Q: What does DFT (PBE) give for GeSi3O8 (space group P-4m2) (at 9 GPa) (remark: doubtful)?
A: The hole effective mass (harmonic mean over directions) is 1.786 mₑ.

Task: estimate the optB88-vdW result for KBr (space group Fm-3m) (on the lattice of KCl).
Answer: hole effective mass (harmonic mean over directions) 1.062 mₑ

Q: What does mBJ give for lanthanum lutetium oxide (LaLuO3) (space group R-3c, No. 167)?
A: The hole effective mass (harmonic mean over directions) is 1.354 mₑ.

Q: What does DFT (PBE) give for HfTiZr2O8 (space group C222) (remark: doubtful)?
A: The hole effective mass (harmonic mean over directions) is 2.977 mₑ.

Task: estimate the DFT (PBE) result for ordered Sn0.2Si0.8C (space group I-4m2, No. 119) (+3.38% shear deformation between [110] and [001]) (remark: doubtful).
Answer: hole effective mass (harmonic mean over directions) 0.652 mₑ

Task: estimate the LAK result for ScInAlN3 (space group P3m1, No. 156) (remark: doubtful).
Answer: hole effective mass (harmonic mean over directions) 0.726 mₑ

Task: estimate the r2SCAN meta-GGA result for Ba3AlPO7 (space group P6_3mc, No. 186) (remark: doubtful).
Answer: hole effective mass (harmonic mean over directions) 1.398 mₑ

Task: estimate the DFT (PBE) result for BaPbZr2O6 (space group P4/mmm, No. 123) ((001) plane strained biaxially by +1%, remaining dimensions unchanged) (remark: doubtful).
Answer: hole effective mass (harmonic mean over directions) 1.649 mₑ

Q: What does DFT (PBEsol) give for InGa2P3 (space group C222_1, No. 20)?
A: The hole effective mass (harmonic mean over directions) is 0.184 mₑ.

Task: estimate the RPBE result for cubic PbZrO3 (space group Pm-3m) (remark: doubtful).
Answer: hole effective mass (harmonic mean over directions) 1.711 mₑ

Q: What does vdW-DF-C09 give for α-MgH2 (space group P42/mnm) (at 16 GPa)?
A: The hole effective mass (harmonic mean over directions) is 0.879 mₑ.

Task: estimate the r2SCAN meta-GGA result for ordered PbSe0.4Te0.6 (space group C2/m, No. 12) ((001)-plane biaxial strain: +1%).
Answer: hole effective mass (harmonic mean over directions) 0.119 mₑ